First-principles data

Within r2SCAN-L, a neutral V vacancy (site 4 of 5) in V11Mo (Immm) (24-atom cell) is found to have an electronic density of states near the Fermi level (within about 0.4 eV) of 1.507 states/eV per atom.
Within DFT (PBEsol), Nb8Au(100) surface (I4/mmm) (film 9.7 angstroms in thickness) is found to have an electronic density of states near the Fermi level (within about 0.2 eV) of 1.226 states/eV per atom.
Zr2TiMoC4 (R3m) was studied in r2SCAN+SOC, where its electronic density of states near the Fermi level (within about 0.4 eV) equals 0.260 states/eV per atom.
Within rMS-RPBEl, the neutral boron vacancy (site 2 of 2) in Ga3B2P5 (R3m) (30-atom cell, chemical potentials of the pure elements) (remark: doubtful: it includes the strain energy of another functional's geometry) is found to have a ΔE_f of 1.95 eV.
A neutral Na vacancy in NaLiNb2Se4 (P-3m1) (32-atom cell) was studied in r2SCAN meta-GGA, where its mean outward relaxation of the nearest neighbours around the defect equals 0.008 Å and its maximum host-atom displacement equals 0.029 Å.
Substitutional magnesium on the manganese site in Cs2MnF5 (P4/mmm) (1 of 4 replaced) was studied in r2SCAN meta-GGA (remark: not the ground state), where its substitution energy equals -1.60 eV.
A neutral germanium antisite on the palladium site (site 2 of 4) in Zr2Pd9Ge (P4/mmm) (24-atom cell, chemical potentials of the pure elements) was studied in r2SCAN meta-GGA, where its ΔE_f equals 1.83 eV.
Within HSE06 hybrid DFT, Hf2NbC3(10-10) surface (P-3m1) (film 5.6 angstroms in thickness) is found to have a calculated band gap E_g of 0.00 eV.
Mn2Ga2Si (P-3m1) was studied in DFT (PBEsol), where its isotropic aggregate V_S equals 3.085 km s⁻¹ and its Debye temperature Θ_D from the average sound velocity equals 427.8 K.
The neutral zinc vacancy (site 1 of 4) in Mg3Zn4S2Se5 (R3m) (42-atom cell, chemical potentials of the pure elements) was studied in DFT (PBEsol) (remark: doubtful), where its ΔE_f equals 3.49 eV.
Within r2SCAN meta-GGA, substitutional silicon on the gallium site (site 1 of 3) in a sheet of InGa3Se4 (8.33% Si-doped) (remark: doubtful) is found to have an E_vac − E_F of 3.98 eV.
A film with its surfaces parallel to the (0001) planes of Au2In3 (thickness ≈ 13 Å, Cu substituted for the outermost In) was studied in r2SCAN meta-GGA, where its electronic density of states near the Fermi level (within about 0.2 eV) equals 0.322 states/eV per atom.